formula & symmetry & method & cell volume per atom [Å³ per atom] \\
\hline
CsTlSiCl5Br & Imm2 & r2SCAN+SOC & 29 \\